First-principles data

We ran r²SCAN on GeB2O5 (Pna2_1, #33) (remark: without LO-TO splitting) and found that its highest zone-center phonon frequency is 1434 cm⁻¹.

We ran r²SCAN on YRhO3 (Pnma, #62) and found that its net magnetic moment is 0.0 μB per atom.

We ran r²SCAN, of the electrons alone, at long wavelengths on nepheline (NaAlSiO4) (P6_3, #173) and found that its birefringence is 0.017 and its refractive index is 1.564. Measurements on it find a size of the birefringence of 0.004 (nepheline) and a refractive index of 1.537 (nepheline, at 589 nm).

We ran HSE on YHfTaO6 (Pc) and found that its formation energy is -3.4 eV per atom.